Relaxed structures from a DFT study of an extra N atom in amorphous Ti37Al27C36

They can include metastable forms, forms that only their symmetry keeps from distorting, and reference structures, such as a clean host or a free molecule. Many lattices were held, and may come from another functional. Learned potentials proposed many of the starting structures, and made any amorphous part.

A cell of the glass with one added N atom (30 Al, 40 C, 1 N and 40 Ti atoms), relaxed in r2SCAN:
111
Lattice="11.2865 0.076 -0.1078 0.0751 11.1126 0.0638 -0.1044 0.0649 10.8659" pbc="T T T"
Ti 1.345 2.374 0.011
Ti 2.281 9.215 0.08
C 4.528 4.823 0.242
C 1.32 4.619 0.43
C 6.544 9.598 0.423
Ti 6.768 4.96 0.457
Ti 10.259 4.427 0.626
Ti 9.438 1.421 0.66
C 10.121 10.587 0.698
Ti 6.507 0.505 0.791
Al 3.548 6.557 0.79
Ti 10.824 8.521 0.993
Al 3.372 0.644 1.091
N 1.65 7.448 1.122
C 10.345 6.418 1.36
C 6.907 6.696 1.527
Al 2.916 3.779 1.619
Al 7.586 8.551 1.733
Ti 4.613 9.174 1.83
Ti 0.726 10.896 1.973
C 10.212 3 2.101
Ti 1 5.917 2.093
C 2.761 10.112 2.092
C 8.123 1.148 2.244
Al 8.028 3.207 2.272
Al 8.567 5.931 2.259
Ti 5.215 4.755 2.649
C 4.276 6.505 2.638
Ti 9.194 10.354 2.575
Al 0.86 2.617 2.752
C 11.094 9.252 2.898
Al 4.985 1.741 2.966
Ti 1.889 8.476 3.091
C 4.039 7.706 3.282
Ti 6.212 7.246 3.644
C 0.705 0.776 3.675
Ti 9.966 1.531 3.658
Al 10.625 7.507 3.781
Ti 10.105 4.358 3.869
Ti 2.793 11.146 4.05
C 8.951 6.335 4.116
C 1.271 6.591 4.067
Ti 7.447 1.331 4.186
Al 5.915 10.262 4.161
Al 3.16 3.061 4.364
C 8.616 3.055 4.518
Ti 3.534 5.977 4.552
C 9.047 10.778 4.575
C 5.771 5.504 4.668
Ti 11.223 10.124 4.74
Al 1.167 4.8 5.009
C 2.027 9.401 5.038
Ti 4.06 8.632 5.111
Ti 7.676 4.956 5.166
C 6.269 8.484 5.307
Ti 8.4 8.834 5.333
Al 0.8 1.783 5.354
C 4.512 10.527 5.695
C 2.694 1.536 5.754
Al 5.176 4.023 5.805
C 10.533 8.258 5.81
Ti 1.413 7.64 5.943
Ti 4.809 1.32 5.963
C 10.762 4.793 5.97
Al 9.695 6.451 5.998
Al 8.689 0.182 6.359
Ti 9.901 2.902 6.387
C 3.611 7.095 6.376
Ti 5.776 6.799 6.487
C 7.903 6.313 6.828
Ti 2.671 10.543 6.765
Al 7.192 2.623 6.88
Ti 6.123 9.749 6.976
C 2.958 1.523 7.174
Al 2.954 5.386 7.166
Al -0.05 0.445 7.435
C 8.192 9.598 7.375
Ti 10.167 9.186 7.741
Al 0.178 5.134 7.881
Al 1.442 2.748 7.995
Al 4.123 3.007 8.039
Al 7.655 7.765 8.216
Ti 8.248 4.933 8.33
C 1.646 6.444 8.436
Ti 3.743 7.724 8.447
C 5.717 8.264 8.388
Al 1.386 8.598 8.38
Al 9.068 1.248 8.617
Al 6.016 0.998 8.777
C 2.982 9.722 8.785
Al 5.323 5.212 8.99
Ti 2.845 0.708 9.219
Al 10.399 3.288 9.2
C 10.096 5.354 9.351
C 2.754 2.785 9.603
C 7.127 6.026 9.602
Ti 2.648 4.775 9.735
C 10.062 8.346 9.791
C 0.126 8.794 9.825
Ti 4.898 9.9 9.774
C 7.743 0.905 10.026
Al 7.407 2.889 10.048
Al 11.232 10.922 9.996
Ti 0.441 6.587 10.211
C 4.67 0.744 10.349
Ti 8.4 9.917 10.3
Ti 8.89 6.805 10.524
Ti 6.077 7.703 10.515
Ti 4.55 2.809 10.683
C 1.554 0.369 10.828
C 4.075 8.259 10.846

A cell of the glass after its guest was taken out (30 Al, 40 C and 40 Ti atoms), relaxed in r2SCAN:
110
Lattice="11.2865 0.076 -0.1078 0.0751 11.1126 0.0638 -0.1044 0.0649 10.8659" pbc="T T T"
Ti 1.358 2.323 0.022
C 4.503 4.774 0.352
C 6.559 9.577 0.423
Ti 6.787 4.917 0.476
Al 3.513 6.549 0.483
C 1.337 4.482 0.63
Ti 9.432 1.409 0.659
Ti 10.449 4.445 0.697
C 10.112 10.601 0.71
Ti 6.508 0.493 0.792
Ti 10.728 8.556 0.995
Al 3.409 0.613 1.114
C 10.493 6.47 1.284
Al 3.019 3.693 1.648
C 6.811 6.651 1.623
Al 7.63 8.502 1.679
Ti 4.633 9.085 1.827
Ti 0.751 10.848 1.998
C 10.244 2.983 2.114
Ti 1.256 6.001 2.117
C 2.789 10.047 2.091
Al 8.633 5.946 2.201
C 8.125 1.147 2.254
Al 8.108 3.209 2.277
C 3.336 6.653 2.437
Ti 5.045 5.35 2.476
Ti 9.172 10.347 2.598
Al 0.883 2.631 2.748
C 11.117 9.238 2.904
Al 5.013 1.841 2.953
Ti 1.983 8.438 3.189
C 4.123 7.567 3.25
C 0.733 0.77 3.668
Ti 9.983 1.528 3.655
Ti 6.429 7.291 3.733
Al 10.638 7.5 3.754
Ti 10.099 4.368 3.89
C 8.908 6.372 4.086
Ti 2.823 11.134 4.053
Ti 7.464 1.339 4.197
C 1.209 6.567 4.159
Al 5.937 10.271 4.153
Al 3.13 3.054 4.363
C 8.609 3.063 4.503
C 5.724 5.536 4.62
Ti 3.465 6.011 4.568
C 9.055 10.78 4.59
Ti 11.233 10.111 4.743
Al 1.147 4.759 5.055
Ti 4.097 8.617 5.091
C 2.047 9.391 5.057
Ti 7.639 4.941 5.162
C 6.292 8.515 5.348
Al 0.786 1.755 5.362
Ti 8.418 8.854 5.372
Al 5.166 4.023 5.736
C 4.513 10.533 5.656
C 2.681 1.531 5.758
C 10.52 8.267 5.833
Ti 4.798 1.344 5.914
C 10.717 4.781 5.976
Al 9.677 6.454 5.973
Ti 1.41 7.631 5.981
Al 8.693 0.195 6.37
Ti 9.872 2.874 6.379
C 3.616 7.09 6.386
Ti 5.769 6.816 6.512
C 7.893 6.309 6.827
Ti 2.698 10.536 6.763
Al 7.164 2.627 6.887
Ti 6.108 9.774 6.995
C 2.958 1.518 7.172
Al 2.947 5.381 7.185
C 8.193 9.63 7.429
Al -0.034 0.418 7.454
Ti 10.166 9.192 7.752
Al 0.153 5.097 7.87
Al 1.426 2.729 8.015
Al 4.12 3.031 8.018
Al 7.652 7.765 8.214
Ti 8.233 4.92 8.312
C 1.598 6.428 8.374
C 5.718 8.251 8.388
Al 1.39 8.631 8.387
Ti 3.737 7.709 8.476
Al 9.076 1.228 8.627
Al 6.027 0.979 8.77
C 2.994 9.736 8.783
Al 5.288 5.213 9.024
Ti 2.868 0.709 9.212
Al 10.377 3.286 9.233
C 10.091 5.343 9.362
C 2.759 2.781 9.603
C 7.12 5.977 9.63
Ti 2.596 4.764 9.766
C 10.115 8.378 9.773
Ti 4.924 9.894 9.765
C 0.216 8.765 9.926
C 7.747 0.888 10.035
Al 7.391 2.865 10.027
Al 11.236 10.916 10.018
Ti 0.404 6.582 10.152
Ti 8.389 9.896 10.235
C 4.685 0.739 10.351
Ti 8.94 6.791 10.461
Ti 6.085 7.679 10.497
Ti 4.563 2.802 10.655
C 1.584 0.339 10.838
C 4.094 8.306 10.825
Ti 2.186 9.339 10.886

A cell of the glass after its guest was taken out (30 Al, 40 C and 40 Ti atoms), relaxed in r2SCAN:
110
Lattice="11.2865 0.076 -0.1078 0.0751 11.1126 0.0638 -0.1044 0.0649 10.8659" pbc="T T T"
C 1.596 0.374 0.037
C 4.684 4.981 0.006
Ti 2.198 9.22 0.101
Ti 1.38 2.552 0.167
C 1.15 4.681 0.239
Ti 6.792 4.975 0.383
C 6.53 9.551 0.386
Al 3.478 6.588 0.627
Ti 9.346 1.401 0.657
Ti 10.35 4.483 0.731
C 10.049 10.585 0.706
Ti 6.461 0.459 0.758
Ti 10.733 8.575 0.992
Al 3.369 0.596 1.104
C 1.422 7.473 1.132
Al 7.609 8.427 1.615
C 6.724 6.582 1.682
Ti 4.573 9.121 1.869
C 10.233 2.93 2.036
Al 3.167 3.127 2.048
Ti 0.673 10.901 1.996
C 2.718 10.09 2.119
C 8.055 1.143 2.245
Ti 1.438 5.704 2.172
Al 8.667 6.034 2.16
Al 8.016 3.225 2.293
C 3.609 6.173 2.522
Ti 5.288 4.887 2.551
Ti 9.086 10.329 2.608
Al 0.814 2.748 2.913
C 11.007 9.217 2.927
Ti 1.82 8.418 3.048
Al 5.066 1.709 3.054
C 4.005 7.487 3.119
Ti 9.959 1.521 3.62
C 0.686 0.771 3.696
Ti 6.308 7.272 3.659
Ti 10.106 4.414 3.847
Al 10.649 7.492 3.875
C 8.933 6.389 4.093
C 1.235 6.548 4.113
Ti 2.76 11.12 4.06
Ti 7.462 1.334 4.233
Al 5.92 10.242 4.16
C 8.636 3.062 4.466
Al 3.196 3.043 4.618
C 5.733 5.494 4.588
Ti 3.51 5.944 4.551
C 9.011 10.799 4.602
Ti 11.17 10.115 4.767
Ti 4.044 8.586 4.975
C 2.005 9.38 5.028
Al 1.147 4.763 5.068
Ti 7.66 4.943 5.11
C 6.253 8.488 5.309
Al 0.766 1.705 5.414
Ti 8.356 8.742 5.382
C 4.483 10.486 5.658
C 2.669 1.489 5.811
Al 5.227 4.043 5.861
Ti 1.444 7.615 5.946
C 10.523 8.238 5.865
Ti 4.819 1.28 6.029
C 10.73 4.787 6
Al 9.675 6.432 6.017
C 3.604 7.115 6.339
Al 8.634 0.147 6.407
Ti 9.881 2.917 6.388
Ti 5.742 6.778 6.453
C 7.866 6.333 6.773
Ti 2.677 10.508 6.776
Al 7.186 2.621 6.9
Ti 6.063 9.727 6.971
C 2.926 1.484 7.228
Al 2.958 5.391 7.154
Al 11.195 0.468 7.354
C 8.142 9.582 7.435
Ti 10.112 9.131 7.74
Al 0.177 5.145 7.899
Al 1.372 2.728 8.087
Al 4.065 2.993 8.067
Al 7.579 7.745 8.195
Ti 8.22 4.931 8.264
C 1.64 6.49 8.371
Ti 3.685 7.752 8.396
C 5.657 8.255 8.396
Al 1.353 8.658 8.36
Al 9.071 1.32 8.632
Al 5.973 0.986 8.769
C 2.951 9.748 8.797
Al 5.359 5.181 8.906
Ti 2.764 0.733 9.274
Al 10.374 3.357 9.289
C 10.071 5.402 9.323
C 7.154 6.057 9.55
C 2.734 2.825 9.663
Ti 2.635 4.821 9.726
C 10.131 8.313 9.812
C 0.101 8.893 9.796
Ti 4.86 9.9 9.767
C 7.7 0.9 9.999
Al 7.344 2.882 9.999
Al 11.198 11.001 10.024
Ti 0.506 6.633 10.206
Ti 8.349 9.912 10.211
C 4.63 0.756 10.372
Ti 8.905 6.827 10.361
Ti 5.965 7.631 10.488
Ti 4.527 2.878 10.717
C 4.021 8.331 10.859

A cell of the glass with one added N atom (30 Al, 40 C, 1 N and 40 Ti atoms), relaxed in r2SCAN:
111
Lattice="11.2547 -0.2421 0.0529 -0.2423 11.3193 0.2202 0.0517 0.2274 10.7646" pbc="T T T"
Ti 7.412 -0.007 0.147
Ti 10.62 7.944 0.25
C 7.924 5.844 0.548
C 9.222 1.597 0.59
C 9.367 6.06 0.589
Ti 8.683 3.851 0.723
Ti -0.047 2.52 0.812
Al 3.924 6.431 0.804
Ti 9.9 10.809 0.77
Al 3.255 1.768 0.856
Al 11.067 5.047 0.947
Ti 5.764 8.614 1.07
C 8.758 9.06 1.1
Ti 6.152 2.197 1.18
Al 1.404 10.943 1.428
Al 3.021 8.789 1.529
C 5.802 10.534 1.744
Al 2.027 4.13 1.931
C 0.153 0.746 1.987
Ti 6.304 5.462 2.016
Al 1.474 6.866 2.102
Ti 8.498 7.188 2.11
C 6.566 0.378 2.201
C 7.492 3.45 2.332
C 9.582 9.138 2.277
C 6.612 7.674 2.735
Ti 4.004 10.921 2.774
Ti 7.472 9.825 2.906
C 10.88 1.356 3.049
Ti 8.702 1.48 3.003
C 6.22 3.37 2.966
Ti 4.227 3.096 3.137
Ti 1.786 1.458 3.387
Al 3.705 5.686 3.507
Al 10.745 7.893 3.461
Al 4.79 8.045 3.5
Al 11.097 5.14 3.681
C 9.406 6.448 3.848
Ti 10.251 10.559 3.756
C 3.931 1.202 3.863
Ti 8.548 4.434 3.942
Al 1.664 9.87 4.1
Ti 6.127 1.084 4.183
C 3.151 0.143 4.482
C 8.261 10.961 4.527
Ti 7.069 6.933 4.662
Ti 10.886 2.407 4.884
C 8.902 2.598 4.905
C 7.512 2.441 4.957
Al 2.03 4.173 4.953
C 3.987 4.301 5.034
Ti 6.021 4.261 4.971
Al 1.531 7.066 5.171
C 1.641 2.271 5.324
C 8.731 9.856 5.331
C 5.33 8.262 5.374
Ti 3.95 9.86 5.635
N 7.771 5.25 5.708
Ti 6.61 9.889 5.691
Ti 3.671 2.018 5.788
Al 9.414 6.48 5.847
Al 10.832 9.104 5.935
Ti 4.259 6.628 6.01
Ti 8.77 0.789 6.145
Ti 1.54 0.289 6.155
C 5.811 0.293 6.204
Al 11.172 4.77 6.39
C 6.258 7.82 6.392
Al 6.269 2.213 6.628
C 10.67 1.382 6.809
Ti 8.585 3.707 6.806
Al 2.106 8.691 7.132
Al 4.439 4.233 7.24
C 5.128 10.49 7.232
Ti 8.457 8.657 7.265
Ti 1.183 2.807 7.364
Ti 6.776 5.971 7.392
C 2.855 1.301 7.631
Al 2.033 5.629 7.56
C 0.134 0.93 7.719
C 7.889 1.895 7.714
Ti 11.133 7.187 7.845
Al 3.327 10.796 8.106
Ti 6.818 0.051 8.279
Ti 5.6 8.654 8.329
C 8.53 10.488 8.252
C 7.851 4.714 8.548
C 7.327 7.552 8.73
Al 4.083 6.449 8.845
Ti 10.594 10.13 8.768
Al 4.146 2.133 8.913
Ti 9.679 1.798 9.04
C 8.981 4.103 9.08
Al 10.964 4.416 9.065
C 9.888 8.209 9.079
Ti 6.946 2.866 9.226
Ti 1.53 0.98 9.313
Ti 8.95 6.358 9.313
C 0.475 2.853 9.498
C 8.78 11.089 9.541
C 5.715 1.284 9.844
Al 2.135 3.92 9.932
Ti 8.066 9.13 9.945
Al 1.948 9.405 9.86
Al 1.624 6.702 9.993
C 6.117 9.878 10.003
Al 6.387 6.491 10.157
C 0.403 10.485 10.566
C 8.087 2.225 10.748
Al 4.682 4.29 10.705
Ti 4.421 11.012 10.7

A cell of the glass after its guest was taken out (30 Al, 40 C and 40 Ti atoms), relaxed in r2SCAN:
110
Lattice="11.2547 -0.2421 0.0529 -0.2423 11.3193 0.2202 0.0517 0.2274 10.7646" pbc="T T T"
Ti 7.429 -0.006 0.167
C 7.928 5.791 0.531
C 9.272 1.604 0.577
C 9.38 6.027 0.567
Ti 0.009 2.5 0.785
Ti 8.713 3.845 0.75
Al 3.907 6.464 0.828
Ti 9.914 10.764 0.756
Al 3.242 1.786 0.852
Al 11.098 5.041 0.877
Ti 5.737 8.677 1.104
C 8.807 9.003 1.109
Ti 6.148 2.17 1.178
Al 1.427 10.951 1.38
Al 3.011 8.824 1.592
C 5.866 10.591 1.834
Al 2.022 4.121 1.905
C 0.145 0.711 1.964
Ti 6.287 5.466 2.022
Al 1.441 6.866 2.122
Ti 8.499 7.14 2.077
C 6.719 0.41 2.268
C 7.483 3.403 2.329
C 9.635 9.081 2.283
C 6.635 7.68 2.713
Ti 8.76 1.377 2.776
Ti 4.072 10.993 2.818
Ti 7.566 9.791 2.93
C 10.917 1.337 3.029
C 6.223 3.426 2.986
Ti 4.221 3.133 3.127
Ti 1.77 1.459 3.389
Al 3.608 5.729 3.526
Al 10.679 7.815 3.547
Al 4.828 8.016 3.507
Al 10.983 5.054 3.616
Ti 10.288 10.512 3.759
C 3.974 1.253 3.896
Ti 8.444 4.369 3.935
C 9.311 6.364 3.914
Al 1.696 9.873 4.102
Ti 6.312 1.305 4.228
C 3.178 0.185 4.492
C 8.369 10.815 4.616
Ti 7.167 7.112 4.657
C 8.491 2.283 4.761
Ti 10.747 2.38 4.783
Al 1.932 4.109 4.825
C 3.895 4.294 5.005
Ti 5.929 4.413 4.977
Al 1.507 7.069 5.133
C 1.523 2.242 5.298
C 7.414 3.039 5.261
C 5.411 8.356 5.347
C 8.8 9.602 5.313
Ti 3.983 9.892 5.624
Ti 6.685 9.962 5.738
Ti 3.589 2.07 5.773
Al 9.351 6.365 5.948
Al 10.818 9.055 5.944
Ti 4.307 6.735 6.039
Ti 1.535 0.253 6.155
C 5.904 0.393 6.164
Ti 9.032 0.421 6.306
Al -0.059 5.021 6.252
C 6.265 7.875 6.426
Al 6.227 2.328 6.725
C 10.487 1.753 6.908
Ti 8.882 3.319 6.889
Al 2.157 8.71 7.097
Al 4.334 4.281 7.223
C 5.162 10.597 7.191
Ti 1.126 2.83 7.32
Ti 8.44 8.554 7.271
Ti 6.733 5.977 7.414
Al 2.03 5.652 7.542
C 11.163 0.694 7.593
C 2.817 1.319 7.626
C 7.873 1.8 7.755
Ti -0.089 7.455 7.797
Al 3.362 10.826 8.097
Ti 6.798 0.069 8.325
C 7.953 4.651 8.319
Ti 5.585 8.681 8.325
C 8.465 10.414 8.258
Ti 10.564 10.166 8.731
C 7.287 7.504 8.752
Al 4.151 2.134 8.928
Al 4.07 6.464 8.875
C 9.012 4.094 9.047
Al 10.989 4.405 9.004
Ti 9.7 1.773 9.089
C 9.876 8.186 9.066
Ti 6.988 2.898 9.243
Ti 1.55 0.991 9.295
Ti 8.928 6.311 9.295
C 0.519 2.838 9.478
C 8.745 11.044 9.555
Al 1.951 9.421 9.845
C 5.734 1.317 9.88
Al 2.17 3.94 9.891
Al 1.637 6.724 9.982
Ti 8.056 9.104 9.956
C 6.096 9.893 10.039
Al 6.357 6.537 10.214
C 0.393 10.484 10.53
Al 4.702 4.329 10.704
Ti 4.391 11.044 10.733
C 8.112 2.226 10.768
Ti 10.678 8.146 10.969

A cell of the glass with one added N atom (30 Al, 40 C, 1 N and 40 Ti atoms), relaxed in r2SCAN:
111
Lattice="11.3664 -0.0949 0.0507 -0.0929 10.8277 -0.1301 0.0489 -0.1298 11.0507" pbc="T T T"
Al 2.299 10.51 -0.003
Al 9.626 6.752 0.108
Al 6.574 0.935 0.237
C 10.216 1.829 0.19
Al 9.429 3.816 0.265
Al 8.515 9.138 0.253
Al 2.204 2.444 0.545
Ti 6.902 3.846 0.947
Al 4.765 9.042 0.955
C 5.5 2.34 1.256
Ti 0.591 6.625 1.545
Al 8.752 1.312 1.571
Ti 6.954 7.035 1.583
N 5.63 5.314 1.709
Ti 11.014 10.583 1.826
Ti 4.363 0.692 1.867
C 0.126 8.681 1.927
Ti 11.041 2.726 2.043
Ti 2.29 9.039 2.146
Ti 4.303 3.655 2.196
Al 9.335 5.429 2.326
Ti 6.919 10.041 2.324
Ti 4.064 6.653 2.389
C 5.755 8.345 2.536
C 9.074 10.303 2.521
Al 1.996 4.636 2.596
C 0.018 4.773 2.71
Al 2.108 1.554 2.81
Ti 9.512 8.1 2.825
Al 6.334 2.225 3.122
C 1.981 6.933 3.079
C 8.016 6.523 3.324
C 0.226 1.375 3.355
C 5.732 0.431 3.49
C 2.865 10.71 3.477
Al 8.608 3.217 3.581
Ti 6.292 5.151 3.688
C 10.37 4.275 3.79
C 8.461 9.782 3.807
Al 0.527 8.59 3.902
Ti 4.566 9.586 4.028
C 5.056 3.448 4.211
Ti 9.732 0.764 4.314
C 2.368 9.56 4.292
Ti 0.499 6.001 4.379
C 4.762 6.547 4.356
Ti 6.964 7.985 4.405
Ti 0.731 3.112 4.575
Ti 4.183 1.529 4.69
Ti 1.096 0.276 4.925
C 10.496 7.422 4.851
Ti 2.899 7.546 4.865
Ti 3.314 4.585 4.968
C 8.127 1.957 5.077
Ti 9.039 5.75 5.064
Ti 6.971 0.077 5.198
C 4.97 7.789 5.162
C 10.616 4.306 5.29
Ti 9.518 9.115 5.629
Ti 6.619 3.394 5.727
C 2.171 1.784 5.874
C 7.054 5.436 6.027
C 1.79 6.172 5.983
C 4.973 -0.058 6.058
C 10.676 0.159 6.234
C 2.021 3.178 6.247
C 7.44 8.986 6.282
Ti 5.113 6.103 6.374
C 7.755 1.606 6.496
Ti 9.37 3.152 6.519
C 3.029 5.965 6.625
Al 0.178 7.501 6.587
Ti 5.438 8.937 6.819
C 8.046 4.778 6.913
Ti 3.207 0.205 7.061
Ti 0.656 4.669 7.068
Al 5.68 1.482 7.29
Ti 0.451 1.79 7.255
Ti 7.73 7.015 7.288
Al 9.064 0.358 7.445
Al 0.372 9.981 7.432
C 8.323 9.174 7.453
Ti 3.249 3.396 7.957
C 10.578 6.486 8.06
C 10.587 3.243 8.17
C 5.803 6.923 8.188
C 4.077 1.433 8.561
Ti 6.432 4.532 8.654
Ti 3.587 6.159 8.653
Al 2.543 8.842 8.654
Ti 9.407 4.941 8.778
Ti 9.795 8.249 8.797
C 1.807 4.786 8.897
Al 7.385 9.871 9.148
Al 2.153 1.219 9.243
Al 9.364 2.012 9.334
C 4.44 4.453 9.473
Al 4.597 10.654 9.474
Ti 0.644 6.332 9.559
Al 5.129 8.152 9.592
Ti 0.465 3.474 9.793
C 8.046 3.509 9.905
Al 7.412 6.777 9.89
C 6.824 2.858 9.966
Al 11.1 0.143 10.106
Ti 4.865 2.57 10.252
C 10.777 4.999 10.638
Al 2.759 4.684 10.788
Al 5.182 5.684 10.94
Al 0.277 8.665 10.943
Al 2.834 7.425 10.964
